Sn2PtS4Se2 in P3m1, at 3 GPa | PBE+D3(BJ) | atomic volume: 20.2 Å3/atom
LaGdCuO4 in I4mm, -0.75% biaxial strain in the (001) plane | MACE-MPA-0 (machine-learned potential) | atomic volume: 13.7 Å3/atom